| Formula | Space group | Theory | Cohesive energy by diffusion Monte Carlo [eV per atom] | experimental value |
|---|---|---|---|---|
| Al<sub>4</sub>Si<sub>4</sub>C<sub>7</sub> | R-3m | diffusion Monte Carlo on cohesion (with LDA's fixed nodes) | 5.96 | - |
| LiBe3AlC2H2 | P63mc | diffusion Monte Carlo on cohesion (with LDA's fixed nodes) | 4.16 | - |
| BaSi6N8 | Imm2 | diffusion Monte Carlo on cohesion (with LDA's fixed nodes) | 5.93 | - |
| Li<sub>3</sub>AsO<sub>4</sub> | Pmn2<sub>1</sub> | diffusion Monte Carlo on cohesion (with LDA's fixed nodes) | 4.51 | - |
| Li<sub>6</sub>MgI<sub>8</sub> | Fm-3m | diffusion Monte Carlo on cohesion (with LDA's fixed nodes) | 2.86 | - |
| CaB<sub>2</sub>C<sub>2</sub> | I4/mcm | diffusion Monte Carlo on cohesion (with LDA's fixed nodes) | 6.24 | - |
| CaBe<sub>5</sub>P<sub>4</sub> | P2/m | diffusion Monte Carlo on cohesion (with LDA's fixed nodes) | 3.72 | - |
| BaCI | P-3m1 | diffusion Monte Carlo on cohesion (with LDA's fixed nodes) | 4.67 | - |
| MgSc<sub>2</sub>ZrO<sub>6</sub> | R3 | diffusion Monte Carlo on cohesion (with LDA's fixed nodes) | 6.81 | - |
| Cs<sub>4</sub>(CN)I<sub>3</sub> | Cm | diffusion Monte Carlo on cohesion (with LDA's fixed nodes) | 3.55 | - |
| LiAsF<sub>6</sub> | R-3 | diffusion Monte Carlo on cohesion (with LDA's fixed nodes) | 3.87 | - |
| rhombohedral AlF<sub>3</sub> | - | diffusion Monte Carlo on cohesion (with LDA's fixed nodes) | 5.49 | cohesive energy 2067.5 kJ/mol (298 K, standard enthalpy of atomisation) |
| orthorhombic perovskite ScAlO<sub>3</sub> | - | diffusion Monte Carlo on cohesion (with LDA's fixed nodes) | 6.82 | - |
| Ba<sub>3</sub>SiSe<sub>5</sub> | I4/mcm | diffusion Monte Carlo on cohesion (with LDA's fixed nodes) | 4.42 | - |
| NaSbN<sub>2</sub> | I-42d | diffusion Monte Carlo on cohesion (with LDA's fixed nodes) | 3.39 | - |
| B<sub>2</sub>N<sub>2</sub>Se | P2 | diffusion Monte Carlo on cohesion (with LDA's fixed nodes) | 5.97 | - |